Calculated properties

Task: estimate the DFT (PBE) result for Ag$_2$CuSb (silver copper antimonide) (Pmm2).
Answer: theoretical density 9.010 g/cm³, average nearest-neighbor distance 2.846 angstrom, a-axis lattice constant 4.614 angstrom, lattice parameter b 6.024 angstrom, unit-cell parameter c 5.319 angstrom and mean Sb-site bond distance (CN = 12) 2.991 angstrom

Q: What does DFT (PBEsol) give for ordered Co$_2$Ge$_{0.5}$Si$_{0.5}$ (P$\bar{6}$m2)?
A: The theoretical density is 8.695 g/cm³, the average nearest-neighbor distance is 2.300 angstrom, the a-axis lattice constant is 3.898 angstrom, the unit-cell parameter c is 4.882 angstrom and the average first-shell bond length around the Co site is 2.504 angstrom.

Task: estimate the DFT (PBE) result for CeNi$_4$Cd intermetallic (F$\bar{4}$3m) (+1.5% [001] uniaxial strain).
Answer: theoretical density 9.053 g/cm³, average nearest-neighbor distance 2.624 angstrom, minimum first-shell distance around Cd 2.926 angstrom, largest Cd–ligand distance in the first coordination shell 3.074 angstrom and average transverse strain -0.534 %

Task: estimate the DFT (PBE) result for Y$_3$ScAu$_4$ intermetallic (Im$\bar{3}$m).
Answer: theoretical density 10.12 g/cm³, average nearest-neighbor distance 3.083 angstrom, a-axis lattice constant 7.120 angstrom and mean Au-site bond distance (CN = 8) 3.083 angstrom

Q: What does DFT (PBEsol) give for MgSc2O4 (Fd-3m)?
A: The theoretical density is 3.572 g/cm³, the average nearest-neighbor distance is 2.047 angstrom, the a-axis lattice constant is 8.719 angstrom and the mean Sc-site bond distance (CN = 6) is 2.103 angstrom.

Experiment gives Pt2Si (I4/mmm) at ambient pressure a density of 16.268 g/cm³ (X-ray).
Q: What does r2SCAN meta-GGA give for Pt2Si (P63/mmc) (at 20 GPa)?
A: The theoretical density is 16.97 g/cm³ and the average first-shell bond length around the Pt site is 2.719 angstrom.

Task: estimate the PBE+D3(BJ) result for AlB$_5$P$_6$ (P$\bar{6}$m2).
Answer: theoretical density 2.182 g/cm³, average nearest-neighbor distance 1.938 angstrom, a-axis lattice constant 3.358 angstrom, unit-cell parameter c 20.81 angstrom and mean P-site bond distance (CN = 3) 1.938 angstrom

In the lab, CoSbS (ullmannite type, P213) shows a density of 7.08 g/cm³ (298 K, high-pressure modification, X-ray density).
Q: What does DFT (PBEsol) give for CoSbS (P2$_1$3) (biaxially strained by -0.8% in the (001) plane)?
A: The theoretical density is 7.512 g/cm³, the average nearest-neighbor distance is 2.338 angstrom, the minimum first-shell distance around S is 2.267 angstrom, the largest S–ligand distance in the first coordination shell is 2.518 angstrom and the strain component in the direction normal to (001) is 0.326 %.

As measured, BeS (F-43m) has a density of 2.36 g/cm³ (ZnS type) and a = 4.85 Å (zincblende, 298 K).
Q: What does DFT (PBEsol) give for zinc-blende BeS (F-43m)?
A: The theoretical density is 2.406 g/cm³, the average nearest-neighbor distance is 2.096 angstrom, the a-axis lattice constant is 4.840 angstrom and the mean Be-site bond distance (CN = 4) is 2.096 angstrom.

Q: What does r2SCAN meta-GGA give for TiNi$_2$In intermetallic (Fm$\bar{3}$m) (biaxially strained by -0.75% in the (001) plane)?
A: The theoretical density is 8.346 g/cm³, the average nearest-neighbor distance is 2.626 angstrom, the minimum first-shell distance around In is 2.626 angstrom, the largest In–ligand distance in the first coordination shell is 2.626 angstrom and the strain component in the direction normal to (001) is 1.087 %.

Q: What does DFT (PBEsol) give for HfZr$_3$Ru$_2$N$_6$ (hafnium zirconium ruthenium nitride) (P$\bar{3}$m1)?
A: The theoretical density is 8.907 g/cm³, the average nearest-neighbor distance is 2.168 angstrom, the a-axis lattice constant is 3.109 angstrom, the unit-cell parameter c is 16.44 angstrom and the mean Ru-site bond distance (CN = 6) is 2.210 angstrom.

Q: What does DFT (PBE) give for In2Ga2SbAs2P (Pmm2)?
A: The theoretical density is 5.101 g/cm³, the average nearest-neighbor distance is 2.544 angstrom, the a-axis lattice constant is 4.252 angstrom, the lattice parameter b is 8.513 angstrom, the unit-cell parameter c is 6.041 angstrom and the mean Ga-site bond distance (CN = 4) is 2.549 angstrom.